Calculated properties

formula & system & theory & remark & total energy (enthalpy under pressure) referenced to AbA BcB stacking [meV per unit cell] & interlayer spacing d (between the facing atomic planes) [Å] \\
\hline
parallel-stacked bilayer WS₂ at the midpoint of the sliding path from AbA BcB to AbA CaC & compressive normal stress of 0.5 GPa across the layers, letters run bottom to top, capital letters denote anions & r²SCAN+rVV10 & not checked against measurements & 16.58 & 3.174 \\
parallel bilayer of H-MoTe2 in AbA AbA stacking & compressive normal stress of 1 GPa across the layers, letters run bottom to top, capital letters denote anions & r²SCAN+rVV10 & not checked against measurements & 128.69 & 4.077 \\
R_h^h-stacked bilayer MoS₂ (AbA AbA) & compressive normal stress of 8 GPa across the layers, letters run bottom to top, capital letters denote anions & r²SCAN+rVV10 & not checked against measurements & 313.07 & 3.158 \\
parallel-stacked bilayer WSe₂ at the midpoint of the sliding path from AbA BcB to AbA CaC & compressive normal stress of 2 GPa across the layers, letters run bottom to top, capital letters denote anions & rev-vdW-DF2 & not checked against measurements; sensitive to the choice of valence shells & 29.48 & 3.084 \\